DFT results

At the r2SCAN level, the (010) surface of Al5P4Sb (Cm) (5.9 Å film) shows a theoretical electronic band gap of 0.59 eV.
According to HSE06, a (010)-oriented surface of Pd5Se (C2/m, monoclinic) (8.7 Å film) (remark: doubtful: it includes the strain energy of another functional's geometry) has a surface formation energy of 0.98 J/m².
At the HISS level, a (100)-oriented surface of Al2Hf3 (P42/mnm, tetragonal) (3.7 Å film) shows a DOS within ~0.2 eV of E_F of 0.681 states/eV per atom.
At the LDA level, a two-dimensional (2D) nanosheet of stibnite (S3Sb2) (2 layers) shows an EA of 4.49 eV.
According to LDA, Se substituting for Te (site 3 of 7) in Cd2Hg3Zn2Te7 (Cm) (1 in 21) (remark: doubtful: it includes the strain energy of another functional's geometry) has an energy of substitution of -0.05 eV.
According to RS-DDH, KTe (P63/mmc, hexagonal) has a theoretical largest energy gap near the Fermi level of 2.048 eV and a theoretical energy separation between the highest filled and lowest empty states of 2.048 eV.
At the PBEsol level, a (110)-oriented surface of Au3Hf2Rh (P4mm, tetragonal) (7.4 Å film) shows a workfunction of 4.59 eV.
At the r2SCAN+D3(BJ)-ATM level, a (010)-oriented surface of Al2Au6Cu (Fmmm, orthorhombic) (11.2 Å film) shows a workfunction of 4.60 eV.
According to LDA, MoSSe (R3m) has a conduction-band effective mass of 0.61 m₀.
According to r2SCAN, Zr substituting for Ta (Zr_Ta) in CTa (P63/mmc, hexagonal) (1 in 18) has a cell parameter a of 3.150 Å, a lattice parameter c of 5.516 Å, a ⟨d⟩ from the doped site to its 6 NNs of 2.337 Å and a change in average atomic volume of 0.897 %.
At the vdW-DF level, Sr substituting for In (Sr_In) in InSb (1 in 16) (remark: doubtful) shows a M_tot per cell of 0.000 μ_B and a max. atomic spin moment m_s of 0.000 μ_B.
At the HSE06 level, S substituting for Br (S_Br) in BrTe2Tl5 (I4/mcm, tetragonal) (1 in 4) (remark: doubtful: it includes the strain energy of another functional's geometry) shows an energy of substitution of 1.68 eV.